When NaCuCl3 [P-1] is calculated with r²SCAN+U+rVV10, the 3d-projected electron count per Cu site in the occupied bands is 9.3, the mean energy of the filled copper 3d states measured from the valence band edge is -3.30 eV, the 3p-projected electron count per Cl site in the occupied bands is 5.6 and the mean energy of the filled chlorine 3p states measured from the valence band edge is -1.82 eV.

We ran DFT (r2SCAN) on Ti3Ir2Zn [P4/mmm] and found that its mean atomic volume is 15 Å³ per atom.

When La3NiAl2O9 [P321] is calculated with r²SCAN+U, the 3p-projected electron count per Al site in the occupied bands is 0.6, the DOS-weighted average of E − E_F over occupied Al 3p states is -4.48 eV, the 2p-projected electron count per O site in the occupied bands is 5.0 and the DOS-weighted average of E − E_F over occupied O 2p states is -2.81 eV.

When HfAsSe [Immm] is calculated with DFT (r2SCAN), the bare plasma frequency ω_pl is 1.51 eV, the root mean square (RMS) electron velocity on the Fermi surface is 3.68 ×10⁵ m/s, the resistivity–mean free path product (ρλ) is 90.8 ×10⁻¹⁶ Ω m², the lowest plasma frequency ω_p is 0.88 eV, the maximum Drude plasma frequency is 2.30 eV and the electrical resistivity times electron mean free path (ρ·λ) for transport along the best axis is 42.2 ×10⁻¹⁶ Ω m².

We ran r²SCAN+rVV10 on La4As3Se [I4/mmm] and found that its formation energy from the elements is -2.0 eV per atom.

When Ra2ScOsO6 [Fm-3m] is calculated with DFT (r2SCAN), the mean Bader basin volume V_Bader of Ra is 23.4 Å3, the mean Bader basin volume V_Bader of Sc is 8.5 Å3, the mean Bader basin volume V_Bader of Os is 10.7 Å3 and the mean Bader basin volume V_Bader of O is 12.4 Å3.

When YFeF5 [C2/c] is calculated with hybrid DFT (HSE06), the calculated smallest direct gap is 4.35 eV.

When Rb3PmAc2Se6 [C2/m] is calculated with r²SCAN+rVV10, the Pm–Se nearest-neighbor distance is 2.98 Å, the Ac–Se nearest-neighbor distance is 3.11 Å and the Rb–Se nearest-neighbor distance is 3.44 Å.

When HoPt3 [Pm-3m] is calculated with DFT (r2SCAN), the interband ε_2 at 0.5 eV is 12, the interband ε_2 at 0.75 eV is 16, the interband ε_2 at 1 eV is 13, the interband ε_2 at 1.25 eV is 13, the interband ε_2 at 1.5 eV is 23 and the interband ε_2 at 2 eV is 16.

When ZnSnTeO6 [P-31c] is calculated with r²SCAN+SOC, the band gap E_g including spin-orbit coupling (r2SCAN) is 2.15 eV.

When Pt3Ag [Cmmm] is calculated with DFT (r2SCAN), the density of states at the Fermi level is 0.80 per eV per atom.

When ZrPd12Au6 [R-3] is calculated with DFT (r2SCAN), the bare plasma frequency ω_pl is 3.77 eV, the root mean square (RMS) electron velocity on the Fermi surface is 5.06 ×10⁵ m/s, the resistivity–mean free path product (ρλ) is 20.0 ×10⁻¹⁶ Ω m², the lowest plasma frequency ω_p is 3.11 eV, the maximum Drude plasma frequency is 4.82 eV and the electrical resistivity times electron mean free path (ρ·λ) for transport along the best axis is 12.4 ×10⁻¹⁶ Ω m².